HSE06, without spin-orbit coupling predicts that BCuO2 [I-42d] (wavelength: 193, thickness: 1200, diameter: 40, bias: 3, gap: HSE06, bands: semilocal) has a theoretical bandgap of the photodiode absorber of 2.90 eV.